DFT results

## MoCl5(a) → MoCl4(a) + Cl(a) on the Mo(110) surface with a preadsorbed oxygen density of 6.2 atoms/nm², 1.12 nm² cell
harmonic transition-state theory on optB88-vdW//rev-vdW-DF2 results
remark: the same calculation in rev-vdW-DF2 missed its lab check on clean surfaces' barriers; the layer rearranges into a higher form than its reference, and a lower one may exist; it may split as it lands; the saddle has no imaginary mode on a rigid slab; may be too fast, as any rise to the separated fragments isn't counted
log10 of the forward rate coefficient in s⁻¹ at 200 °C: 11.8
log10 of the forward rate coefficient in s⁻¹ at 300 °C: 12.0
log10 of the forward rate coefficient in s⁻¹ at 400 °C: 12.0

## reaction Ru(cymene)(tmm)* + O* → Ru(cymene)* + CH2C(CH2)CH2O* on Ru(0001), cymene: p-cymene, tmm: trimethylenemethane
harmonic transition-state theory on optB88-vdW//rev-vdW-DF2 results
remark: the same calculation in rev-vdW-DF2 missed its lab check on barriers; the path may rise further; only an estimate, as no saddle converged
log10 k_fwd (s⁻¹ per site, unit coverages) at 200 °C: 2.3
log10 k_fwd (s⁻¹ per site, unit coverages) at 300 °C: 4.3
log10 k_fwd (s⁻¹ per site, unit coverages) at 400 °C: 5.7
log10 of the backward rate constant in site⁻¹ s⁻¹ at 300 °C and unit coverages: -11.0